r2SCAN+rVV10 predicts that tetragonal (P42/nmc) ZrO2 with Al on 3.12% of the cation sites, Sc on 3.12% of the cation sites and compensating vacancies on 1.56% of the O sites (stress-free, one quasi-random Zr30AlScO63 cell) (remark: not checked against measurements) has a Hill bulk modulus of 188 GPa and a Hill shear modulus of 59 GPa. harmonic transition-state theory on rev-vdW-DF2 gives the reaction RuCl(CO)* → Ru(CO)* + Cl* on Al-terminated RuAl(100) (remark: this method missed its lab check on barriers) a log10 of the forward rate constant in s⁻¹ (200 °C) of 9.1, a log10 of the forward rate constant in s⁻¹ (300 °C) of 9.8, a log10 of the forward rate constant in s⁻¹ (400 °C) of 10.2 and a log10 of the backward rate constant in s⁻¹ (300 °C, per site at unit coverages) of 8.2. r2SCAN+rVV10//rev-vdW-DF2 predicts that the surface reaction MoOCl<sub>2</sub>_ads → MoCl<sub>2</sub>_ads + O_ads on single-crystal Mo(321) (remark: this method puts whole depositions too far uphill) has a reaction energy (each species adsorbed separately) of -0.51 eV. ωB97M-V//ωB97X-D3(BJ) gives gaseous SiMe3(OtBu) (name: (tert-butoxy)trimethylsilane) a O 2p share of the orbital emptied by vertical ionization of 49 %, a C 2p share of the orbital emptied by vertical ionization of 39 %, a H 1s share of the orbital emptied by vertical ionization of 4 % and a root-mean-square radius of the orbital emptied by vertical ionization of 2.0 Å. r2SCAN meta-GGA predicts that C14 SrMg2 (P63/mmc) (r2SCAN structure) has a mean Fermi velocity of 5.34 ×10⁵ m/s. r2SCAN meta-GGA predicts that an O atom (bonded to 1 In, 2 Ga and 1 Zn; 3.91 Å from the defect) at interstitial H (charge -1; as H on metal; nearest metals Ga at 1.9 Å, In at 1.9 Å, Ga at 3.2 Å, Ga at 3.2 Å and Ga at 3.4 Å) in InGaZnO<sub>4</sub> in the amorphous phase (remark: such values missed their lab check; a learned potential made the glass; usually not the lowest form at this charge; includes a lasting rearrangement of the glass) has a quadrupole coupling C_Q of ¹⁷O of -2.19 MHz and a field-gradient asymmetry η of 0.54. r2SCAN meta-GGA predicts that a substitutional Pb impurity at the Si site (Pb<sub>Si</sub>) in alpha-quartz silica (#154) (total magnetic moment 0 μB for q = 0 and 1 μB for q = -1) has a mass-weighted displacement ΔQ between the charge states (0/-1) of 5.46 amu^½ Å and a largest displacement of an atom between the charge states (0/-1) of 0.53 Å. r2SCAN meta-GGA predicts that an O atom (bonded to 1 In, 2 Ga and 1 Zn; 2.69 Å from the defect) at an O vacancy holding one H (charge +1; as H on metal; the missing O was bonded to 1 In and 2 Ga; nearest metals Ga at 1.7 Å, In at 2.0 Å, Ga at 2.8 Å, Ga at 2.9 Å and Ga at 3.3 Å) in a-InGaZnO (In:Ga:Zn = 2:3:1) (remark: such values missed their lab check; a learned potential made the glass) has a quadrupole coupling C_Q of ¹⁷O of 3.22 MHz and a field-gradient asymmetry η of 0.55. HSE06 hybrid DFT gives a substitutional Ru impurity at the Hf site (Ru<sub>Hf</sub>) in baddeleyite-type hafnia (charge +2, spin 1, about C1 symmetry, nucleus: O with 1 Ru at 2.03 Å and 3 Hf at 2.22 to 2.35 Å, 2.03 Å from the atom with the most spin) a principal ¹⁷O hyperfine value (smallest in size) of -5.29 MHz, a principal ¹⁷O hyperfine value (middle in size) of 5.76 MHz, a principal ¹⁷O hyperfine value (largest in size) of -15.2 MHz and a core-polarization part of the isotropic ¹⁷O hyperfine coupling of 4.81 MHz. r2SCAN-D4//ωB97X-D3(BJ) gives the gas-phase dissociative ionization e⁻ + GeMe2F → GeMe2 + F⁺ + 2 e⁻ (remark: not checked against measurements; a structure keeps a stray imaginary mode) a thermochemical threshold energy at 0 K of 22.08 eV. harmonic transition-state theory on r2SCAN+rVV10//rev-vdW-DF2 gives the surface dissociation step SiCl<sub>2</sub>F<sub>2</sub>* + * → SiClF<sub>2</sub>* + Cl* on Co/Si-terminated CoSi(100) (remark: the same calculation in rev-vdW-DF2 missed its lab check on barriers; an adsorbed state has a lower form, perhaps behind a barrier; DFT didn't follow the whole path; the slab's lower magnetic state isn't used) a log10 of the forward rate constant in s⁻¹ (200 °C) of 8.9, a log10 of the forward rate constant in s⁻¹ (300 °C) of 9.4 and a log10 of the forward rate constant in s⁻¹ (400 °C) of 9.8. r2SCAN meta-GGA gives a junction of two bcc W(110) electrodes separated by O at 45.8 atoms per nm² (lower layer first, close-packed rows parallel) (remark: this method missed its lab check; an idealized interface; the parted faces rebuild; a small or negative work is unsure; it has moments that may be an artifact; a lower structure may exist) a work of separation (at the weakest cut) of 0.11 J/m². a mean-field microkinetic model on r2SCAN+rVV10//rev-vdW-DF2 (worse than guessing on published processes) predicts that two-step thermal ALD of Rh on the Rh(111) substrate (A: Rh(Me-amd)(CO)<sub>2</sub>, B: CH<sub>3</sub>OH) (doses: 10 Pa for 2 s then 100 Pa for 10 s, with 5 s purges, Me-amd: N,N'-dimethylacetamidinate) (remark: this model missed its lab check; the model has no sink for the precursor's carbon, so any that stays limits growth; the slab's lower magnetic state isn't used; no growth of Rh, with solid C favoured; that may be false, as this functional puts deposition too far uphill) has a net Rh growth per cycle (200 °C) of 0.00 atoms/nm². r2SCAN meta-GGA predicts that an O atom (bonded to 1 In and 3 Zn; 2.95 Å from the defect) at an O vacancy holding two H (charge +2; as one H on metal and a hydroxyl; the missing O was bonded to 1 In and 3 Zn; nearest metals Zn at 1.9 Å, Zn at 2.2 Å, In at 2.3 Å, Zn at 2.8 Å and Zn at 3.1 Å) in amorphous ternary oxide containing indium and zinc in a mole ratio of 1 to 5 (remark: not checked against measurements; a learned potential made the glass; without the cell's charged background, about 0.2 eV higher per unit of positive charge; with the core hole its sign may differ) has an initial-state O 1s binding-energy shift (relative to its element's mean in the defect-free film) of 0.54 eV and an initial-state O 1s binding-energy shift (relative to the same atom without the defect) of 0.04 eV. transition-state theory on optB88-vdW//r2SCAN+rVV10 predicts that the reaction O-[C2H6ClSi]* + MoO2Cl2 → O-MoO2Cl* + [C2H6ClSi]Cl at a full inhibitor layer of dichlorodimethylsilane (bound by SiMe2Cl2 + H* → SiC2H6Cl* + HCl; 3.6 per nm²) on amorphous Al2O3 with 7.2 OH per nm² (1.11 nm² cell, gas at 10 Pa) (remark: not checked against measurements; one patch of a glass that a learned potential made; the slab has a lower form; with estimated vibrations) has a log10 of the net rate per site in s⁻¹, ignoring competing reactions (250 °C) of -16.7, a log10 of the net rate per site in s⁻¹, ignoring competing reactions (400 °C) of -13.1 and a log10 of the net rate per site in s⁻¹, ignoring competing reactions (550 °C) of -10.7. rev-vdW-DF2 predicts that an adlayer of C2H4 on Si-terminated IrSi(011) (axes b < a < c) (1.57 nm² cell) (remark: a forced packing, past saturation) has a work function (6.4 per nm²) of 4.10 eV, a mean Bader charge per adsorbate (6.4 per nm²) of -0.65 e, a work function (7.6 per nm²) of 3.96 eV and a mean Bader charge per adsorbate (7.6 per nm²) of -0.61 e.